Formula & Symmetry & System & Functional & Resistivity at 300 K of a square wire 8 nm wide in r2SCAN, with any correction for spin-orbit coupling [μΩ cm] \\
\hline
Sc2Zr3N4 & C2/m & spin-orbit: if heavy & r²SCAN & 39.8 \\